First-principles data

[HSE06 ΔSCF on r2SCAN+rVV10 geometries] clean β-Ga2O3(010) surface, surface Ga atom (bonded to 3 O, and to N of the adsorbate; 0.1 Å above the adsorbate-free surface's top heavy atom) beside reacted SiH(NMe2)3 (split into C4H12N2Si (on Ga and O), H (on Ga) and C2H6N (on Ga)), coverage 0.73 × 10¹⁴ cm⁻² (remark: its lab check passed, but had no case like this; the surface is metastable, as it has a lower form; its calibration, in a metal, may not carry over; other products may be lower): Ga 2p3/2 binding energy (referenced to the vacuum level of the adsorbate-free surface, calibrated to one measured line) = 1122.78 eV